DFT results

Crystal, Case, Theory, Computed band-gap energy [eV]
CaMg2Cl6, 2D slab, r2SCAN, 6.25